{"compound": "(101)-oriented alpha-cristobalite SiO2 with 4.9 Q3 Si-OH surface sites per nm²", "system": "band of the torsion of OH bonded to Si (one mode per cell) at the reacting site after the step O-HfBr3* + NH3 → O-HfBr2(NH2)* + HBr (earlier: HfBr4 binds at O-H and loses Br as HBr), simulation cell of 1.6 nm²", "method": "PBEsol", "remark": "not checked against measurements; another conformer than in r2SCAN+rVV10; the product may have lower forms; rough, from few k-points", "in-plane IR intensity per cell (x + y) [km/mol]": 130}
{"compound": "clean Si(001)-2×1", "system": "band of the wag of BH2 bonded to Si and Sn (one mode per cell) at the reacting site after the step BH3(g) → BH2* + H* (at the two atoms of one dimer (bare Si and bare Sn)), 2.4 nm² cell", "method": "PBEsol", "remark": "not checked against measurements; the product may have lower forms", "IR band intensity per simulation cell (electric field along the surface normal) [km/mol]": 0.0}
{"compound": "NH2/NH-terminated β-Si3N4(0001) (6.0 NH2 nm⁻², 6.0 NH nm⁻²)", "system": "band of the N-H stretch of hydrogen-bonded NH2 bonded to Hf and Si (the higher in wavenumber of 2 such; one mode per cell) at the reacting site after the step N-HfCl3* + NH3 → N-HfCl2(NH2)* + HCl (earlier: HfCl4 binds at N-H and loses Cl as HCl), simulation cell of 1.5 nm²", "method": "r²SCAN+rVV10", "remark": "not checked against measurements; the product may have lower forms", "IR band intensity per simulation cell (electric field along the surface normal) [km/mol]": 33}